Calculated properties

At the transition-state theory on rev-vdW-DF2//r²SCAN+rVV10 level, H2 adsorbed on N-MoF5* on AlN(0001) (surface Al terminated by 75% NH2 and 25% NH3), formed by reaction of MoF6 with N-H* and elimination of HF (slab cell with a surface area of 1.00 nm²) (remark: not checked against measurements; the polar slab has an unscreened field; the precursor's own reaction is doubtful; the reference surface relaxed to a lower form) shows a log10(k_des/s⁻¹) for molecular desorption at 450 °C of 13.1.